GLLB-SC run on CaSeO4 (#88) finished: calculated minimum vertical band gap = 6.046 eV